Calculated properties

orthorhombic bromine pentafluoride (space group Cmc2₁), under an applied pressure of 3 GPa by TM → calculated direct band gap 3.767 eV
monoclinic Ag₂CdSiSe₃Te (space group Cm), (100)-plane biaxial strain: +3%, cell clamped out of plane by DD-PBE0 → calculated direct band gap 1.054 eV